The recoil ejection of SiCl(OH) from the surface of α-quartz SiO2(0001) with 9.7 geminal silanol groups per nm², after substitution of Cl for OH at 0.7 per nm² (kick along the outward normal to the group SiCl(OH) as a whole, which has 2 Si-O bonds to the surface and whose Si lies 1.60 Å below the highest atom, 1.44 nm² cell at 0 K) was studied in r²SCAN molecular dynamics (remark: not checked against measurements), where its outward E_kin of SiO(OH) after escape (estimate for 21.83 eV recoil) equals 0.03 eV and its outward E_kin of SiO(OH)Cl after escape (estimate for 24.57 eV recoil) equals 5.40 eV.